First-principles data

Within optB88-vdW//rev-vdW-DF2, SiCl$_2$CH$_3$* → CH$_3$* + SiCl$_2$* on the Si-terminated ZrSi$_2$(021) surface (c < a < b) (remark: not checked against measurements) is found to have a reaction energy (each species adsorbed separately) of -0.14 eV.
Within HSE06-D3(BJ)//r2SCAN+rVV10, the reaction O-H* + Ru(EtCp)2 → O-Ru(EtCp)* + EtCpH (Ru(EtCp)2 = bis(ethylcyclopentadienyl)ruthenium) at a full inhibitor layer of butylphosphonic acid (bound by BuPO3H2 + OH* → PC4H10O3* + H2O; 3.3 per nm²), less one molecule per cell, on amorphous HfO2 with 6.7 OH per nm² (1.19 nm² cell) (remark: not checked against measurements; one patch of a glass that a learned potential made) is found to have a reaction energy (from the separated reactants to the adsorbed products) of 0.68 eV and a reaction energy (from the separated reactants to the separated products) of 1.17 eV.
the elementary step Hf(N(CH$_3$)$_2$)(NH$_3$)* ⟶ Hf(NH$_3$)* + N(CH$_3$)$_2$* on Hf/N-terminated HfN(100) was studied in r2SCAN+rVV10//rev-vdW-DF2 (remark: this method puts whole depositions too far uphill; the program warned about an electronic state), where its reaction energy (each species adsorbed separately) equals 0.82 eV.
CO$_2$ dissociation to CO + O on Ru(0001) with 9.8 preadsorbed CO per nm² (slab cell with a surface area of 1.02 nm²) was studied in optB88-vdW//rev-vdW-DF2 (remark: not checked against measurements), where its reaction energy (each species adsorbed separately) equals -0.56 eV.
Within optB88-vdW//rev-vdW-DF2, the reaction MoCp2Cl2* + O* → MoCpCl2* + cyclo[CH(O)CHCHCHCH]* on Mo(110) (remark: this method puts whole depositions too far uphill) is found to have a reaction energy (each species adsorbed separately) of -1.26 eV.
The reaction Si-H* + HfCl4 → Si-Cl* + HfHCl3 on (0001) face of 4H-SiC with a single hydrogen atom on every outermost silicon (in-plane cell area 0.98 nm²) was studied in optB88-vdW//r2SCAN+rVV10 (remark: not checked against measurements; on the hexagonally stacked one of this polytype's two terraces; other bonds change too), where its reaction energy (from the separated reactants to the adsorbed products) equals 0.82 eV, its reaction energy (from the separated reactants to the separated products) equals 1.02 eV and its desorption energy of the gaseous product equals 0.19 eV.
SiHCH3(ads) → SiCH3(ads) + H(ads) on the Cu(111) surface was studied in r2SCAN+rVV10//rev-vdW-DF2 (remark: not checked against measurements), where its reaction energy (each species adsorbed separately) equals -0.11 eV.
The reaction O-[C3H9Si]* + MoOCl4 → O-MoCl4(O[C3H9Si])* at a full inhibitor layer of (dimethylamino)trimethylsilane (bound by SiMe3(NMe2) + H* → SiC3H9* + C2H7N; 2.7 per nm²) on amorphous Al$_2$O$_3$ surface bearing 7.2 OH groups per nm² (in-plane cell area 1.11 nm²) was studied in HSE06-D3(BJ)//r2SCAN+rVV10 (remark: not checked against measurements; one patch of a glass that a learned potential made; the slab has a lower form), where its reaction energy (from the separated reactants to the adsorbed products) equals -1.06 eV.
BCl* dissociation to B* and Cl* on the Rh(211) surface was studied in RPBE//rev-vdW-DF2 (remark: not checked against measurements), where its reaction energy (each species adsorbed separately) equals -0.60 eV.
the reaction of surface-bound MoBr$_2$ with one hydrogen adatom that leaves MoBr and HBr adsorbed on the Mo/N-terminated (001) face of beta-phase Mo$_2$N was studied in rev-vdW-DF2 (remark: this method puts whole depositions too far uphill), where its reaction energy (each species adsorbed separately) equals 2.30 eV.
The reaction MoCl5 → MoCl4* + Cl* at a full inhibitor layer of 1,2,4-triazole (bound by triazole → C2H3N3*; 2.7 per nm²) on clean tungsten (110) surface (in-plane cell area 1.48 nm²) was studied in rev-vdW-DF2//r2SCAN+rVV10 (remark: not checked against measurements; the inhibitors move aside, over an unknown barrier), where its reaction energy (from the separated reactants to the adsorbed products) equals -3.26 eV.
the dissociation of CHNH$_2$* into CHNH* and H* on the Si-terminated TiSi(210) surface (lattice parameters b < c < a) was studied in RPBE//rev-vdW-DF2 (remark: not checked against measurements), where its reaction energy (each species adsorbed separately) equals 0.38 eV.
Within RPBE//r2SCAN+rVV10, the reaction BH3(g) → BH2* + H* (dissociative adsorption) at the two atoms of one dimer (bare Ge and bare Ge) on otherwise Cl-terminated Ge(001)-(2×1) (in-plane supercell area 2.56 nm²) (remark: not checked against measurements; other bonds change too) is found to have a reaction energy (from the separated reactants to the product) of -0.94 eV.
the reaction RhF* + H* → Rh* + HF* on Al/Rh-terminated RhAl(110) was studied in RPBE//rev-vdW-DF2 (remark: this method puts whole depositions too far uphill), where its reaction energy (each species adsorbed separately) equals 0.36 eV.
Within optB88-vdW//rev-vdW-DF2, the reaction HCN* → CN* + H* on Si-terminated tetragonal MoSi2(112) (remark: not checked against measurements; the surface itself rearranges) is found to have a reaction energy (each species adsorbed separately) of 0.12 eV.
Within rev-vdW-DF2//r2SCAN+rVV10, the reaction EtOH → OEt* + H* (by O-H scission, opening one of the surface's Si-N bonds; EtOH = ethanol) on β-Si$_3$N$_4$(0001) slab carrying 6.0 OH and 6.0 NH surface groups per nm² (in-plane cell area 1.50 nm²) (remark: not checked against measurements; the slab has a lower form) is found to have a reaction energy (from the separated reactants to the adsorbed products) of 0.47 eV.